DFT results

Ta(OMe)5 adsorbed on bare Cu(111), coverage 0.67 per nm², intact by vdW-DF2 (remark: the same calculation in r2SCAN+rVV10 missed its lab check; counts from the monomer, though the vapour can be largely dimers) -> adsorption energy (negative if bound) -0.58 eV
pristine Ir(111), F atom (bonded to Ir of the surface) of reacted SF4 (split into F3S (on Ir) and F (on Ir)), areal coverage of 0.98 per square nanometer by RPBE ΔSCF on r²SCAN+rVV10 geometries (remark: its lab check passed, but had no case like this; other products may be lower) -> core-level F 1s binding energy (from the Fermi level, calibrated to one measured line) 681.82 eV
gas-phase dissociative electron attachment e⁻ + AlCpCl → AlCl⁻ + Cp by CCSD(T)//ωB97X-D3(BJ) (remark: not checked against measurements) -> thermochemical threshold energy at 0 K 1.40 eV
vacancy-compensated Y-doped Pca2₁ Hf₀.₅Zr₀.₅O₂, Y on 6.25% of cation sites and vacancies on 1.56% of O sites, 0% biaxial strain relative to the polar phase's (001) plane, lowest-energy orientation for this phase, one Hf₁₅Zr₁₅Y₂O₆₃ SQS cell by GGA-PBEsol (remark: not checked against measurements) -> shortest edge of the pseudocubic cell 5.050 Å, middle edge of the pseudocubic cell 5.084 Å, longest edge of the pseudocubic cell 5.253 Å